DFT results

According to r²SCAN + SOC, Rb3K3MgCl8 (space group R-3m) has a band gap Eg including spin-orbit coupling (r2SCAN) of 5.44 eV.